Computed values

1. 2H-BaCoO3: PBEsol unit-cell edge length a 5.611 angstrom, c-axis lattice parameter 4.707 angstrom, crystal density 6.321 g/cc, mean nearest-neighbour (NN) spacing 2.054 angstrom, average distance between Co and its 6 nearest neighbours 1.865 angstrom; vs lab value: a = 5.652, c = 4.763 Å (2H-BaNiO3 type), density = 6.1 g/cm³ (BaNiO3 type)
2. orthorhombic In4P2NSb in No. 25, Sn incorporated on the In sublattice (next to 2 N), 12.5% Sn doping: PBE unit-cell edge length a 4.155 angstrom, b lattice parameter 4.212 angstrom, c-axis lattice parameter 11.78 angstrom, mean distance between the dopant and its 2 nearest neighbours 2.277 angstrom, relative variation of the volume per atom 0.554 %
3. tetragonal Mg2AlN2I in No. 119, Li incorporated on the Mg sublattice (4-fold site), 1 out of 10: r2SCAN unit-cell edge length a 3.896 angstrom, c-axis lattice parameter 11.45 angstrom, mean distance between the dopant and its 4 nearest neighbours 2.082 angstrom, relative variation of the volume per atom -0.817 %
4. BN, nanosheet: PBEsol unit-cell edge length a 2.504 angstrom, mean nearest-neighbour (NN) spacing 1.445 angstrom, separation of the outermost nuclei along the surface normal 0.000 angstrom, average distance between B and its 3 nearest neighbours 1.445 angstrom